hybrid DFT (HSE06) gives Zn replacing Ga next to Fe replacing Ga in β-Ga2O3 (charge +1, spin 3/2, on the Ga site with 4 O at a mean 1.84 Å and the Ga site with 6 O at a mean 2.00 Å, about C1 symmetry, nucleus: Fe with 6 O at 1.72 to 2.00 Å, part of the defect and with the most spin) (remark: transition-metal guests' couplings missed their lab check; the ground state is unsure; the orbital term is left out, and may be large) an isotropic ⁵⁷Fe hyperfine coupling a of -13.8 MHz and an axial ⁵⁷Fe hyperfine coupling b (A∥ = a + 2b) of 1.15 MHz.